{"compound": "a single W adatom on two layers of pseudomorphic Rh on Ir(111)", "method": "PBEsol", "remark": "the added element's arrangement is assumed", "distance to the nearest Rh atom (at the easiest hop's saddle) [Å]": 2.23, "height above the clean surface's outermost atom (at the easiest hop's saddle) [Å]": 1.57, "Bader charge (at the easiest hop's saddle) [e]": 0.72, "magnitude of its Hirshfeld spin moment (at the easiest hop's saddle) [μB]": 0.00}